DFT results

RPBE predicts that NH on the bare NiAl(110) surface (coverage 1.08 per nm², intact) has a shortest adsorbate–surface N–Al distance of 1.91 Å. r²SCAN+rVV10 gives the band of the Ge-Cl stretch of Cl bonded to Ge (one mode per cell) at the reacting site after the step SiH3Cl(g) → SiH3* + Cl* (at the two atoms of one dimer (bare Ge and bare Ge)) on otherwise H-covered Si(001)-2×1 (2.4 nm² cell) (remark: the product may have lower forms) an average length of the stretching bonds of 2.197 Å and a longitudinal Cartesian force constant between the bonded atoms of 11.0 eV/Å². ωB97M-V//ωB97X-D3(BJ) gives the gas-phase dissociative electron attachment e⁻ + SiMe2Et → SiMe2 + C2H5⁻ (remark: not checked against measurements) a thermochemical threshold at 0 K of 2.63 eV. B2GP-PLYP-D3(BJ)//ωB97X-D3(BJ) gives the dissociation of BFBr into BBr and F in the gas phase (remark: not checked against measurements) a bond strength (BDE, 0 K) of 5.57 eV.